formula	space group	system	functional	remark	result
reaction Ti(CH3CH(CH3)O)2* → Ti(CH3CH(CH3)O)* + CH3CH(CH3)O* on N/Ti-terminated TiN(100)	-	-	rev-vdW-DF2	this method missed its lab check	activation energy from the adsorbed reactant 2.13 eV
gaseous SnH3(NiPr2)	-	name: (diisopropylamido)trihydridotin	B2GP-PLYP-D3(BJ)//ωB97X-D3(BJ)	not checked against measurements; the ion is at best metastable	electron affinity (adiabatic) -0.33 eV; vertical detachment energy of the anion 1.11 eV
gas-phase reaction AlMe2(Me-amd) → AlMe(Me-amd) + Me	-	Me-amd: N,N'-dimethylacetamidinato	CCSD(T)//PBE0-D3(BJ)	not checked against measurements	bond dissociation enthalpy at 298 K 353.9 kJ mol⁻¹
α-cristobalite SiO2(101) with 4.9 Q³ silanols/nm²	-	Cl atom (in Cl3H2HfO3Zr; bonded to Zr; accepting an H bond from O; one of 3 alike) of the adsorbed product of the step Hf-O-H* + ZrCl4 → Hf-O-ZrCl3* + HCl (earlier: HfCl4 binds at O-H and loses Cl as HCl, then H2O replaces the grafted group's Cl with OH, releasing HCl (three times)), adsorbate coverage of 0.61 per nm²	PBEsol ΔSCF on r2SCAN+rVV10 geometries	its lab check passed, but had no case like this; the product may have lower forms	Cl 2p3/2 XPS peak position on a binding-energy scale zeroed at the adsorbate-free surface's vacuum level and calibrated with one measured line 204.59 eV
clean Cu(111)	-	reaction AlMe2(OiPr) → AlMe(OiPr)* + Me* (AlMe2(OiPr) = isopropoxodimethylaluminium) at a full inhibitor layer of acetylacetone (enol) (bound by Hacac → C5H7O2* + ½ H2; 2.7 per nm²), less one molecule per cell,, 1.48 nm² periodic slab model	rev-vdW-DF2//r2SCAN+rVV10	not checked against measurements; a lower path may exist; from a constrained structure, not a true saddle; the inhibitors move aside, over an unknown barrier	saddle-point energy relative to the isolated reactants -0.62 eV; surface reaction barrier starting from the adsorbed state 0.90 eV; change in transition-state energy on inhibition, inhibited minus uninhibited, most favourable site on each surface 0.12 eV
aqueous cleavage of the Si-Si bond of SiH(OH)-SiH2 in the ring SiH(OH)(SiH2)3 (a cluster model of amorphous silicon) by HF2⁻	-	1 M etchant, 3 more waters treated explicitly, associative channel	LC-ωPBE-D3(BJ)/SMD//B3LYP-D4	this method missed its lab check	Gibbs free energy of activation ΔG‡ at 25 °C for the greatest climb from the reactants or any previously reached minimum 52.1 kJ mol⁻¹; log₁₀(k_TST/s⁻¹) per bond (25 °C, [etchant] = 1 M) 3.7
Cu2Lu	Imma	r²SCAN geometry, a < b < c setting	PBEsol + Boltzmann transport with a constant mean free path	the same calculation in r2SCAN missed its lab check	ordinary low-field Hall coefficient R_H for B ∥ a at 295 K (negative for electrons) -1.04 ×10⁻¹⁰ m³/C; ordinary low-field Hall coefficient R_H for B ∥ b at 295 K (negative for electrons) 0.752 ×10⁻¹⁰ m³/C; normal Hall coefficient at 295 K in a weak magnetic field parallel to c (negative for n-type conduction) 1.48 ×10⁻¹⁰ m³/C; orientationally averaged weak-field ordinary Hall coefficient at 295 K 0.399 ×10⁻¹⁰ m³/C
tetragonal (P42/nmc) HfO2 with La on 12.5% of the cation sites and Ta on 12.5% of the cation sites	-	stress-free, one quasi-random Hf24La4Ta4O64 cell	r2SCAN+rVV10	this method missed its lab check; the tetragonal cell is distorted, and is tetragonal only on average	ε_r^S (static, mean) 34.6; ε_min^S (static, smallest principal value) 21.6; intermediate principal clamped static permittivity ε^S 38.8; largest principal low-frequency dielectric constant, clamped (fixed strain) 43.5
clean RuAl(110)	-	surface Ru atom (bonded to 6 Al and 4 Ru, and to C and O of the adsorbate; 0.1 Å above the adsorbate-free surface's top heavy atom; one of 3 alike) beside intact adsorbed W(CO)6, adsorbate coverage of 1.00 per nm²	RPBE ΔSCF on r2SCAN+rVV10 geometries	its lab check passed, but had no case like this; at best metastable, as a reacted form is lower	XPS chemical shift of Ru 3d5/2 from the substrate component 0.29 eV
TiC	Fm-3m	manganese substituting for carbon	optB86b-vdW on r2SCAN geometries	-	Mn magnetic moment 1.18 μB
amorphous HfO2/amorphous InGa3Zn2O8 heterostructure	-	O atom (bonded to 2 Ga at 1.93 to 2.00 Å, 1 Zn at 1.97 Å and 1 In at 2.36 Å; 2.4 Å from the defect's centre; 4.7 Å into the amorphous InGa3Zn2O8 from the interface) at an O vacancy (charge 0; 4.1 Å into the amorphous InGa3Zn2O8 from the interface) in a stack	HSE06 ΔSCF	atoms' shifts narrowly missed their lab check; one small model of the interface; includes a wider rearrangement of the stack	defect-induced shift in the O 1s binding energy of the same atom 0.13 eV
HfO2 (polar orthorhombic Pca2₁) doped with La on 12.5% of the cation sublattice and charge-balanced by vacancies on 3.12% of O sites	-	cell and ions relaxed to zero stress, single Hf28La4O62 SQS cell	HSE06	not checked against measurements; the polar phase is strongly distorted	direction-averaged optical permittivity 4.35
clean Rh(111)	-	Cl atom (bonded to 3 Rh of the surface; one of 2 alike) of the adsorbed product of the step MoO2Cl* → MoO2* + Cl* (earlier: MoO2Cl2 dissociates at its bond to Cl), adsorbate coverage of 1.01 per nm²	PBEsol ΔSCF on r2SCAN+rVV10 geometries	not checked against measurements; the product may have lower forms	ΔBE(Cl 2p3/2) vs. Cl bonded to Mo in MoO2Cl2(g) (adsorbate-free surface work function Φ added) -2.60 eV
gas-phase reaction Hf(NMe2)4 + NH3 → Hf(NH2)(NMe2)3 + HNMe2	-	-	PBE0-D3(BJ)	not checked against measurements; the saddle lies below the separated products; the barrier from the reactants' complex may be much higher	Δ‡H (one step, 298 K, from separated reactants) 5.3 kJ mol⁻¹; entropy of activation at 298 K and 1 bar (elementary step, from separated reactants) -176 J/(mol K)
gaseous IrH(PF3)2	-	name: hydridobis(trifluorophosphine)iridium	ωB97M-V//ωB97X-D3(BJ)	not checked against measurements	vertical ionization potential 8.88 eV; adiabatic ionisation potential (AIP) 7.85 eV; EA_v 1.40 eV; electron affinity (adiabatic) 2.10 eV; vertical detachment energy of the anion 2.67 eV
a 5-atom Au cluster on Ru(0001), with a quarter layer of O in hcp hollows (2×2)	-	lowest form found, unreacted with the surface	RPBE	the same calculation in r2SCAN+rVV10 missed its lab check; a larger cell may hold a lower, longer shape	energy released per atom when isolated adatoms aggregate into the cluster (positive if exothermic) 0.06 eV; adatom detachment energy (one atom, final state an isolated adatom) -0.05 eV; energy per metal atom referenced to the bulk phase of the metal 0.26 eV; energy released per atom on forming the adsorbed cluster from free gas-phase atoms (positive if exothermic) 2.20 eV; fragmentation energy into adsorbed clusters of 3 and 2 atoms 0.12 eV